We ran HSE06 on r²SCAN geometries on an O atom (neighbours Zn at 1.91 Å (which has 4 O), Zn at 2.07 Å (5 O), In at 2.14 Å (4 O), In at 2.23 Å (5 O); 2.37 Å from the defect) at an O vacancy (charge +1; the missing O was bonded to 2 In and 2 Zn; nearest metals In at 1.9 Å, In at 2.2 Å, Zn at 2.4 Å, Zn at 3.1 Å and Zn at 3.6 Å) in amorphous InGaZnO4 of low density (5.53 g/cm³) (remark: not checked against measurements; a learned potential made the glass; this form is never the stable one in HSE06) and found that its isotropic component of the ¹⁷O hyperfine tensor is -61.6 MHz, its principal ¹⁷O HFCC (smallest in magnitude) is -52.5 MHz, its intermediate-magnitude ¹⁷O A-tensor principal component is -53.9 MHz and its principal ¹⁷O hyperfine coupling constant of largest magnitude is -78.3 MHz.

When an O atom (neighbours Zn at 2.02 Å (which has 4 O), Zn at 2.02 Å (4 O), Zn at 2.06 Å (4 O), In at 2.14 Å (4 O); 2.36 Å from the defect) at an O vacancy (charge +1; the missing O was bonded to 2 In and 2 Zn; nearest metals Zn at 1.9 Å, In at 2.0 Å, In at 2.1 Å, Zn at 2.3 Å and Zn at 3.1 Å) in amorphous ternary oxide containing indium and zinc in a mole ratio of 1 to 1 is calculated with DFT-r2SCAN (remark: not checked against measurements; a learned potential made the glass; it may ionize in a larger cell; this form is never the stable one in HSE06), the isotropic component of the ¹⁷O hyperfine tensor is -53.5 MHz, the principal ¹⁷O HFCC (smallest in magnitude) is -45.4 MHz, the intermediate-magnitude ¹⁷O A-tensor principal component is -45.5 MHz and the principal ¹⁷O hyperfine coupling constant of largest magnitude is -69.5 MHz.

We ran DFT-r2SCAN on an O atom (neighbours In at 2.06 Å (which has 6 O), In at 2.07 Å (4 O), In at 2.21 Å (6 O); 3.05 Å from the defect) at an O vacancy holding one H (charge 0; as H on metal; the missing O was bonded to 2 In, 1 Ga and 1 Zn; nearest metals Ga at 1.9 Å, In at 2.4 Å, Zn at 2.5 Å, In at 2.6 Å and In at 3.6 Å) in amorphous phase of In-Ga-Zn-O with 3:2:1 cation stoichiometry (remark: not checked against measurements; a learned potential made the glass; it may ionize in a larger cell; this form is never the stable one in HSE06) and found that its isotropic component of the ¹⁷O hyperfine tensor is -45.8 MHz, its principal ¹⁷O HFCC (smallest in magnitude) is -30.6 MHz, its intermediate-magnitude ¹⁷O A-tensor principal component is -31.0 MHz and its principal ¹⁷O hyperfine coupling constant of largest magnitude is -75.7 MHz.

When an O atom (neighbours Zn at 1.90 Å (which has 4 O), Zn at 1.95 Å (4 O), Zn at 1.97 Å (4 O), Zn at 2.10 Å (4 O); 3.32 Å from the defect) at an O vacancy holding one H (charge 0; as H on metal; the missing O was bonded to 4 Zn; nearest metals Zn at 1.5 Å, Zn at 2.3 Å, Zn at 2.9 Å, Zn at 3.1 Å and Zn at 3.2 Å) in amorphous phase of In-Ga-Zn-O with 1:1:4 cation stoichiometry is calculated with HSE06 on r²SCAN geometries (remark: not checked against measurements; a learned potential made the glass; it may ionize in a larger cell; this form is never the stable one in HSE06), the isotropic component of the ¹⁷O hyperfine tensor is -48.6 MHz, the principal ¹⁷O HFCC (smallest in magnitude) is -42.4 MHz, the intermediate-magnitude ¹⁷O A-tensor principal component is -42.6 MHz and the principal ¹⁷O hyperfine coupling constant of largest magnitude is -60.9 MHz.

We ran DFT-r2SCAN on an O atom (neighbours Ga at 1.83 Å (which has 4 O), Zn at 1.93 Å (4 O), Zn at 2.01 Å (5 O), Ga at 2.28 Å (5 O); 2.53 Å from the defect) at interstitial H (charge 0; as H on metal; nearest metals Zn at 1.8 Å, Zn at 1.8 Å, Ga at 2.9 Å, Ga at 2.9 Å and Zn at 3.2 Å) in amorphous In-Ga-Zn oxide (In:Ga:Zn = 1:3:6) (remark: a learned potential made the glass; the structure isn't a minimum in HSE06; this form is never the stable one in HSE06) and found that its isotropic component of the ¹⁷O hyperfine tensor is -27.0 MHz, its principal ¹⁷O HFCC (smallest in magnitude) is -11.8 MHz, its intermediate-magnitude ¹⁷O A-tensor principal component is -11.8 MHz and its principal ¹⁷O hyperfine coupling constant of largest magnitude is -57.5 MHz.

When an O atom (neighbours Zn at 1.95 Å (which has 4 O), Zn at 1.96 Å (4 O), Zn at 1.97 Å (5 O), Zn at 2.08 Å (5 O); 2.37 Å from the defect) at interstitial H (charge 0; as H on metal; nearest metals Zn at 1.9 Å, Zn at 1.9 Å, Zn at 2.8 Å, Ga at 2.9 Å and Ga at 3.4 Å) in amorphous Ga-Zn oxide (Ga:Zn = 1:2) is calculated with LAK on r²SCAN geometries (remark: a learned potential made the glass; the structure isn't a minimum in HSE06; this form is never the stable one in HSE06), the isotropic component of the ¹⁷O hyperfine tensor is -61.0 MHz, the principal ¹⁷O HFCC (smallest in magnitude) is -31.0 MHz, the intermediate-magnitude ¹⁷O A-tensor principal component is -31.0 MHz and the principal ¹⁷O hyperfine coupling constant of largest magnitude is -122 MHz.

When an O atom (neighbours Zn at 1.95 Å (which has 4 O), Zn at 1.97 Å (5 O), In at 2.11 Å (5 O), Zn at 2.13 Å (4 O); 2.52 Å from the defect) at interstitial H (charge 0; as unbonded H; nearest metals Zn at 2.3 Å, Ga at 2.5 Å, Zn at 2.7 Å, Ga at 2.7 Å and In at 2.7 Å) in amorphous phase of In-Ga-Zn-O with 1:2:1 cation stoichiometry is calculated with HSE06 on r²SCAN geometries (remark: a learned potential made the glass; this form is never the stable one in HSE06), the isotropic component of the ¹⁷O hyperfine tensor is -14.3 MHz, the principal ¹⁷O HFCC (smallest in magnitude) is -6.2 MHz, the intermediate-magnitude ¹⁷O A-tensor principal component is -6.4 MHz and the principal ¹⁷O hyperfine coupling constant of largest magnitude is -30.1 MHz.

When an O atom (neighbours Zn at 1.95 Å (which has 4 O), Zn at 2.06 Å (4 O), In at 2.14 Å (4 O), In at 2.24 Å (6 O); 2.94 Å from the defect) at an O vacancy (charge +1; the missing O was bonded to 2 In and 1 Ga; nearest metals Ga at 1.6 Å, In at 2.0 Å, Zn at 3.2 Å, Zn at 3.3 Å and In at 3.3 Å) in amorphous In-Ga-Zn oxide (In:Ga:Zn = 5:1:6) is calculated with DFT-r2SCAN (remark: not checked against measurements; a learned potential made the glass; this form is never the stable one in HSE06), the isotropic component of the ¹⁷O hyperfine tensor is -21.7 MHz, the principal ¹⁷O HFCC (smallest in magnitude) is -10.4 MHz, the intermediate-magnitude ¹⁷O A-tensor principal component is -10.5 MHz and the principal ¹⁷O hyperfine coupling constant of largest magnitude is -44.1 MHz.

When an O atom (neighbours Ga at 1.86 Å (which has 3 O), Ga at 1.90 Å (5 O), Ga at 1.90 Å (4 O); 2.12 Å from the defect) at an O vacancy (charge +1; the missing O was bonded to 3 Ga; nearest metals Ga at 1.6 Å, Ga at 1.8 Å, Ga at 2.4 Å, Ga at 3.6 Å and Ga at 3.7 Å) in amorphous In-Ga-Zn oxide (In:Ga:Zn = 1:4:1) is calculated with HSE06 on r²SCAN geometries (remark: not checked against measurements; a learned potential made the glass; this form is never the stable one in HSE06), the isotropic component of the ¹⁷O hyperfine tensor is -70.5 MHz, the principal ¹⁷O HFCC (smallest in magnitude) is -59.2 MHz, the intermediate-magnitude ¹⁷O A-tensor principal component is -59.9 MHz and the principal ¹⁷O hyperfine coupling constant of largest magnitude is -92.3 MHz.

We ran DFT-r2SCAN on an O atom (neighbours Ga at 1.91 Å (which has 4 O), In at 2.12 Å (5 O), In at 2.19 Å (5 O); H at 2.20 Å; 2.2 Å from the defect) at interstitial H (charge 0; as H on metal; nearest metals Zn at 1.7 Å, In at 2.2 Å, In at 2.8 Å, In at 3.0 Å and Ga at 3.2 Å) in amorphous phase of In-Ga-Zn-O with 10:1:1 cation stoichiometry (remark: a learned potential made the glass; the structure isn't a minimum in HSE06; this form is never the stable one in HSE06) and found that its isotropic component of the ¹⁷O hyperfine tensor is -53.0 MHz, its principal ¹⁷O HFCC (smallest in magnitude) is -27.0 MHz, its intermediate-magnitude ¹⁷O A-tensor principal component is -28.0 MHz and its principal ¹⁷O hyperfine coupling constant of largest magnitude is -103 MHz.

When an O atom (neighbours Zn at 1.98 Å (which has 4 O), In at 2.12 Å (6 O), In at 2.14 Å (3 O); 3.44 Å from the defect) at an O vacancy holding one H (charge 0; as H on metal; the missing O was bonded to 2 In and 1 Ga; nearest metals Ga at 1.6 Å, In at 1.8 Å, In at 3.2 Å, Ga at 3.2 Å and Zn at 3.5 Å) in amorphous phase of In-Ga-Zn-O with 2:1:2 cation stoichiometry is calculated with HSE06 on r²SCAN geometries (remark: not checked against measurements; a learned potential made the glass; this form is never the stable one in HSE06), the isotropic component of the ¹⁷O hyperfine tensor is -39.0 MHz, the principal ¹⁷O HFCC (smallest in magnitude) is -23.1 MHz, the intermediate-magnitude ¹⁷O A-tensor principal component is -23.6 MHz and the principal ¹⁷O hyperfine coupling constant of largest magnitude is -70.3 MHz.

When an O atom (neighbours Zn at 1.98 Å (which has 4 O), In at 2.06 Å (4 O), In at 2.18 Å (6 O), In at 2.20 Å (6 O); 3.22 Å from the defect) at an O vacancy (charge +1; the missing O was bonded to 3 In and 1 Zn; nearest metals Zn at 2.0 Å, In at 2.1 Å, In at 2.5 Å, In at 3.0 Å and Zn at 3.6 Å) in amorphous In-Ga-Zn oxide (In:Ga:Zn = 4:2:3) is calculated with LAK on r²SCAN geometries (remark: not checked against measurements; a learned potential made the glass; it may ionize in a larger cell; this form is never the stable one in HSE06), the isotropic component of the ¹⁷O hyperfine tensor is -34.8 MHz, the principal ¹⁷O HFCC (smallest in magnitude) is -27.9 MHz, the intermediate-magnitude ¹⁷O A-tensor principal component is -28.3 MHz and the principal ¹⁷O hyperfine coupling constant of largest magnitude is -48.2 MHz.

When an O atom (neighbours Ga at 1.84 Å (which has 3 O), Ga at 1.84 Å (4 O), Zn at 1.98 Å (4 O); 2.98 Å from the defect) at an O vacancy (charge +1; the missing O was bonded to 1 Ga and 2 Zn; nearest metals Ga at 1.7 Å, Zn at 2.0 Å, Zn at 2.1 Å, Zn at 2.9 Å and Zn at 3.8 Å) in amorphous ternary oxide containing gallium and zinc in a mole ratio of 1 to 1 is calculated with LAK on r²SCAN geometries (remark: not checked against measurements; a learned potential made the glass; this form is never the stable one in HSE06), the isotropic component of the ¹⁷O hyperfine tensor is -55.4 MHz, the principal ¹⁷O HFCC (smallest in magnitude) is -44.1 MHz, the intermediate-magnitude ¹⁷O A-tensor principal component is -44.4 MHz and the principal ¹⁷O hyperfine coupling constant of largest magnitude is -77.5 MHz.

We ran DFT-r2SCAN on an O atom (neighbours Ga at 1.84 Å (which has 3 O), In at 2.13 Å (5 O), In at 2.41 Å (6 O); 3.22 Å from the defect) at an O vacancy (charge +1; the missing O was bonded to 2 In, 1 Ga and 1 Zn; nearest metals Ga at 1.9 Å, In at 2.4 Å, In at 2.5 Å, Zn at 2.5 Å and In at 3.6 Å) in amorphous phase of In-Ga-Zn-O with 3:1:1 cation stoichiometry (remark: not checked against measurements; a learned potential made the glass; it may ionize in a larger cell; this form is never the stable one in HSE06) and found that its isotropic component of the ¹⁷O hyperfine tensor is -60.4 MHz, its principal ¹⁷O HFCC (smallest in magnitude) is -55.5 MHz, its intermediate-magnitude ¹⁷O A-tensor principal component is -55.7 MHz and its principal ¹⁷O hyperfine coupling constant of largest magnitude is -69.9 MHz.

When an O atom (neighbours Ga at 1.85 Å (which has 3 O), Zn at 1.99 Å (4 O), In at 2.22 Å (6 O); 2.9 Å from the defect) at an O vacancy holding one H (charge 0; as H on metal; the missing O was bonded to 3 In and 1 Ga; nearest metals Zn at 1.7 Å, Ga at 1.8 Å, In at 2.5 Å, Zn at 2.9 Å and Zn at 3.5 Å) in amorphous phase of In-Ga-Zn-O with 3:1:2 cation stoichiometry is calculated with LAK on r²SCAN geometries (remark: not checked against measurements; a learned potential made the glass; this form is never the stable one in HSE06), the isotropic component of the ¹⁷O hyperfine tensor is -53.0 MHz, the principal ¹⁷O HFCC (smallest in magnitude) is -42.6 MHz, the intermediate-magnitude ¹⁷O A-tensor principal component is -43.0 MHz and the principal ¹⁷O hyperfine coupling constant of largest magnitude is -73.4 MHz.

We ran LAK on r²SCAN geometries on an O atom (neighbours Ga at 1.83 Å (which has 4 O), Ga at 1.87 Å (5 O), Ga at 2.21 Å (5 O); 2.31 Å from the defect) at interstitial H (charge 0; as unbonded H; nearest metals Ga at 2.4 Å, Ga at 2.4 Å, Ga at 2.5 Å, Ga at 2.7 Å and Ga at 3.0 Å) in Ga2O3 in the amorphous phase (remark: a learned potential made the glass; this form is never the stable one in HSE06) and found that its isotropic component of the ¹⁷O hyperfine tensor is -36.0 MHz, its principal ¹⁷O HFCC (smallest in magnitude) is -23.7 MHz, its intermediate-magnitude ¹⁷O A-tensor principal component is -24.3 MHz and its principal ¹⁷O hyperfine coupling constant of largest magnitude is -60.0 MHz.